DFT results

K2NaNbO4 (I-4) by r2SCAN meta-GGA => energy separation between the two highest valence bands 0.00 eV
CuBS2 (P21) by r2SCAN meta-GGA => energy separation between the two highest valence bands 0.03 eV
KZrS2F (P21/m) by r2SCAN meta-GGA => energy separation between the two highest valence bands 0.07 eV
C4H3NO4S4 (P21/c) by r²SCAN+rVV10 => energy separation between the two highest valence bands 0.00 eV
Rb2La2TiS6 (C2/m) by r²SCAN+rVV10 => energy separation between the two highest valence bands 0.00 eV
cubic indium(III) phosphide (F-43m) by r²SCAN+rVV10 => energy separation between the two highest valence bands 0.00 eV
C15H10N4O2 (P-1) by r²SCAN+rVV10 => energy separation between the two highest valence bands 0.08 eV
Li3ScBr4Cl2 (C2) by r2SCAN meta-GGA => energy separation between the two highest valence bands 0.13 eV